Computed values

1. SiCl4 adsorbed on fluorinated wurtzite ZnO(10-10), with 11.9 F per nm², coverage 0.75 per nm², intact: r²SCAN+rVV10 (remark: the surface is metastable, as it has a lower form; at best metastable, as a reacted form is lower in r2SCAN+rVV10) shortest nonbonded distance from Cl of the adsorbed species to Zn of the substrate surface 3.31 Å, largest Si-Cl bond length change upon adsorption 0.017 Å